Simulation summary

rhombohedral TaNbMoP3 (tantalum niobium molybdenum phosphide) (R3) was studied in PBEsol, where its lattice parameter along the a axis equals 5.647 angstrom and its c lattice constant equals 9.805 angstrom.
Within PBEsol, orthorhombic YSc2N3 (yttrium scandium nitride) (Immm) is found to have a lattice parameter along the a axis of 3.250 angstrom, a b of 4.629 angstrom, a c lattice constant of 9.775 angstrom, a ρ of 4.988 g/cm³, a mean nearest-neighbour distance of 2.257 angstrom and a minimum atomic pair distance r_min of 2.229 angstrom.